First-principles data

According to DFT-r2SCAN, Y3Sb on amorphous HfO2 (remark: a learned potential made the glass; this method failed a lab check: effective work function on HfO₂) has an effective work function of 3.274 eV.
According to DFT-r2SCAN, the AgZn–Al2O3 interface (remark: a learned potential made the glass; this method failed a lab check: effective work function on HfO₂) has an effective work function of 3.932 eV.
According to DFT-r2SCAN, the Ru3Be–SiO2 interface (remark: a learned potential made the glass) has an effective work function of 4.382 eV and a work function of the parted electrode of 4.580 eV.
According to DFT-r2SCAN, crystalline AgMo on amorphous HfSiO4 with 4.5 O/nm² between them (remark: a learned potential made the glass; this method failed its lab check) has an effective work function of 4.902 eV.